Simulation summary

| Compound | Space group | Method | Result |
|---|---|---|---|
| Na2H2P2O6·6H2O | #15 | DFT-HSE06 | calculated least direct gap 6.84 eV; calculated band gap with spin-orbit coupling 6.83 eV |
| Br4Cs2Ti | #139 | DFT-HSE06 | calculated least direct gap 2.80 eV |
| Cs2SSe2Sn2 | #12 | DFT-HSE06 | calculated least direct gap 1.01 eV; calculated band gap with spin-orbit coupling 0.85 eV; calculated least direct gap with spin-orbit coupling 0.98 eV |
| AsInS3 | #36 | DFT-HSE06 | calculated least direct gap 2.09 eV; calculated band gap with spin-orbit coupling 1.48 eV |
| C3H7CdNO6 | #33 | DFT-HSE06 | calculated least direct gap 6.64 eV; calculated band gap with spin-orbit coupling 6.64 eV |
| As2BaCs3O8 | #12 | DFT-r2SCAN | calculated least direct gap 1.50 eV |
| Ba3CeO9V2 | #5 | r2SCAN+U | calculated least direct gap 1.24 eV |
| Cl4NpO2Tl2 | #12 | DFT-HSE06 | calculated least direct gap 2.80 eV |
| Mo2O11Se2Sr | #2 | GW (G0W0 from r2SCAN) | calculated least direct gap 4.70 eV; quasiparticle weight at valence top 0.76; quasiparticle weight at conduction bottom 0.77; calculated band gap with spin-orbit coupling 4.61 eV; calculated least direct gap with spin-orbit coupling 4.69 eV |
| Cl5InTl4 | #79 | DFT-HSE06 | calculated least direct gap 2.83 eV; calculated band gap with spin-orbit coupling 2.67 eV; calculated least direct gap with spin-orbit coupling 2.67 eV |
| Ag2KPS3Se | #8 | DFT-HSE06 | calculated least direct gap 2.54 eV; calculated band gap with spin-orbit coupling 2.01 eV |
| FeIrO6Zn2 | #14 | DFT-HSE06 | calculated least direct gap 1.05 eV |